- AlPS4 [P222]: PBE+D3(BJ) total energy with respect to the P-42c structure 21.72 meV/atom